First-principles data

CsFeO<sub>2</sub> (cesium iron oxide) in Ima2 by r2SCAN+U, an upper bound → polar well depth 20.7 meV per atom, energy barrier for polarization reversal 20.7 meV per atom
UPtAs (uranium platinum arsenide) in P3m1 by r2SCAN meta-GGA → energy liberated by reaction with solid H2O 1.80 eV per molecule
AgTaS<sub>2</sub> (silver tantalum sulfide) in P6<sub>3</sub>/mmc by r2SCAN+rVV10 → crystal density 7.86 g/cm^3, cohesion energy 5.32 eV per atom, DOS at the Fermi level 0.138 per eV per atom
CoBeSi (cobalt beryllium silicide) in P4/nmm by r2SCAN meta-GGA → crystal density 4.85 g/cm^3, decomposition energy (negative if stable) 150 meV per atom, cohesion energy 4.60 eV per atom, DOS at the Fermi level 0.31 per eV per atom
Y<sub>3</sub>BeI<sub>3</sub> (yttrium beryllium iodide) in P-31m by r2SCAN meta-GGA → largest atomic magnetic moment 0.14 μ_B, volume magnetization μ<sub>0M</sub> 0.04 T, magnitude of the spin polarisation P at the Fermi energy 34 %, FM stabilisation energy against the most favourable competing order 29 meV per magnetic atom
CaCu<sub>2</sub>O<sub>2</sub> (calcium copper oxide) in I4<sub>1</sub>/amd by r2SCAN+rVV10 → enthalpy of formation -1.56 eV per atom
Li4Fe5MoO10 in C2 by r2SCAN+U → magnetization M 0.60 Bohr magnetons per atom
AgMn<sub>2</sub>FeSe<sub>4</sub> (silver manganese iron selenide) in I-42m by r2SCANh → band gap calculated with the r2SCANh hybrid functional 1.64 eV, difference between the direct and fundamental band gaps (r2SCANh) 0.27 eV
NaP<sub>2</sub>ON<sub>3</sub> in P1 by HSE06 hybrid DFT → calculated min. direct gap 6.43 eV, crystal density 2.88 g/cm^3, decomposition energy (negative if stable) 49 meV per atom
SO<sub>3</sub>I<sub>2</sub>Cl in P-1 by HSE06+D3 → calculated min. direct gap 1.40 eV, crystal density 3.77 g/cm^3, decomposition energy (negative if stable) 59 meV per atom
LiNiRhCl<sub>6</sub> (lithium nickel rhodium chloride) in R3 by r2SCAN meta-GGA → volume per atom 21.3 Å³/atom
KNiAuF6 in I-4m2 by HSE06 hybrid DFT → calculated min. direct gap 2.69 eV, crystal density 4.51 g/cm^3
magnesium tellurite molybdate in P2<sub>1</sub>2<sub>1</sub>2 by r2SCAN meta-GGA → magnetization M 0.00 Bohr magnetons per atom
Nb4BC4 in P3m1 by r2SCAN meta-GGA → magnetization M 0.00 Bohr magnetons per atom
intermetallic CaGdMg<sub>6</sub> in Fm-3m by r2SCAN meta-GGA → shear modulus μ 19.5 GPa, tensile modulus 49.5 GPa
EuAuGe (europium gold germanide) in Imm2 by DFT (PBE) → enthalpy of formation -0.77 eV per atom
MnNiSb<sub>2</sub> (manganese nickel antimonide) in P-3m1 by r2SCAN+rVV10 → enthalpy of formation -0.22 eV per atom
intermetallic Sr<sub>2</sub>Sn in Fm-3m, temperature: 300, doping: 20 by a constant relaxation time in r2SCAN with spin-orbit coupling → Seebeck coefficient at 300 K and an electron concentration of 10²⁰ cm⁻³ in the constant relaxation time approximation -143 μV K⁻¹, thermopower at 300 K for hole doping of 10²⁰ cm⁻³ within the constant scattering time approximation 246 μV K⁻¹
CoTa4Te4 in P4/m by r2SCAN+rVV10 → crystal density 8.21 g/cm^3, decomposition energy (negative if stable) 18 meV per atom, cohesion energy 5.76 eV per atom, DOS at the Fermi level 0.38 per eV per atom
CaAlSi (calcium aluminum silicide) in Pnma by r2SCAN meta-GGA → enthalpy of formation -0.40 eV per atom
Cs<sub>2</sub>Tl<sub>3</sub>I<sub>7</sub> (cesium thallium iodide) in P4/mmm by HSE06 hybrid DFT → calculated bandgap 0.97 eV
Hf<sub>2</sub>CCl<sub>2</sub> in P-3m1 by r2SCAN+rVV10 → crystal density 8.25 g/cm^3, decomposition energy (negative if stable) -81 meV per atom, cohesion energy 6.47 eV per atom, DOS at the Fermi level 0.22 per eV per atom
K<sub>3</sub>HoS<sub>3</sub> (potassium holmium sulfide) in C2/m by r2SCAN meta-GGA → volume per atom 33.0 Å³/atom
scheelite-type potassium tetraoxotechnetate(VII) by HSE06 hybrid DFT → calculated min. direct gap 4.72 eV